Computed values

Sr2BeP2 (Cmc21)
functional: HSE06
computed largest gap near E_F: 0.281 eV
computed electronic gap between occupied and empty levels: 0.281 eV

AlSb (aluminum antimonide) (P4₂/mnm, tetragonal)
functional: HSE06
remark: doubtful: it includes the strain energy of another functional's geometry
formation energy per atom: -0.2 eV atom⁻¹
lab value: AlSb (sphalerite, F-43m): formation enthalpy -12.44 kcal/mol (298 K, extrapolated from 800 K with constant ΔCp, solid-electrolyte emf)